| Crystal | Symmetry | Case | Theory | Remark | Result |
|---|---|---|---|---|---|
| W3Al2Si4 | C2 | - | DFT (r2SCAN) | - | volumetric mass density 9.55 g/cc; formation energy with respect to competing phases -1 meV atom⁻¹; E_coh 5.81 eV per atom; D(E_F) 0.37 per eV per atom |
| RbPbIO6 | P6322 | - | an independent-particle absorption spectrum (r²SCAN, shifted to HSE06's gap) | - | calculated offset of the absorption edge above E_g 0.86 eV; birefringence Δn at 589 nm 0.117; real refractive index (589 nm) 1.83 |
| Bi4Se2S | R-3m | (0001) surface | r²SCAN+D4 | - | surface energy γ 0.17 J m-2 |
| La3MnFeS7 | P63 | (10-11) surface | DFT (r2SCAN) | may be polar | surface energy γ 0.75 J m-2 |
| Fe5Al6 | I4/mmm | - | r²SCAN+rVV10, with independent particles | - | k (film, λ = 365 nm) 2.02; Re(ñ) of the film at 365 nm 2.87 |
| AsSe2 | P21 | - | AMSET without the carriers' screening of phonons (r²SCAN's bands fitted to HSE06's, with spin-orbit coupling) | - | AMSET-calculated hole mobility μ_h at 600 K 7 cm² V⁻¹ s⁻¹; (S²σ)_max for hole doping (AMSET, T = 600 K) 9.1 μW/(cm K²); p-type Seebeck coefficient S (10¹⁹ cm⁻³, 600 K, AMSET) 482 μV/K; p-type zT_max at 600 K for an assumed κ_lat 0.47; μ_h (AMSET, 600 K, second-best axis) 8 cm² V⁻¹ s⁻¹; 1/τ_POP (holes, pure crystal, 600 K) 162.3 per ps |
| CuZn2AlTe4 | I-4 | - | DFT (r2SCAN) | - | largest squared coupling factor of the longitudinal thickness mode 0.1 %; maximum longitudinal piezoelectric strain coefficient 1.1 pC/N; maximum longitudinal piezoelectric stress coefficient 0.08 C/m²; max. clamped-film piezoelectric constant e31,f 0.07 C/m²; largest g_33 over all crystal orientations 12.2 mV m/N; max. harvester FoM e31,f²/ε 0.1 GPa |
| Mg2Sn2As3P | C2 | - | r²SCAN+rVV10 | - | volumetric mass density 4.21 g/cc; formation energy with respect to competing phases 2 meV atom⁻¹; E_coh 3.31 eV per atom |